Simulation summary

OH-functionalized amorphous InGaZnO4 (6.9 groups/nm²), reaction O-H* + SiMe3(NHSiMe3) → O-SiMe3* + SiMe3(NH2) (first ligand exchange), computational cell spanning 1.16 nm^2
functional: r2SCAN+rVV10
remark: one patch of a glass that a learned potential made
final length of the Si-O bond formed in the reaction: 1.67 angstrom